Simulation summary

TaNiB (Cmcm) (at 8 GPa) was studied in PBEsol+DMFT, where its maximum dynamically screened moment of a d shell in the paramagnetic state equals 0.060 μB, its largest instantaneous d-electron local moment equals 1.040 μB and its quasi-particle mass in units of the bare band mass equals 1.181. ErNiO2 (#166) was studied in PBEsol+DMFT (remark: not the ground state), where its maximum dynamically screened moment of a d shell in the paramagnetic state equals 1.023 μB and its largest instantaneous d-electron local moment equals 1.157 μB.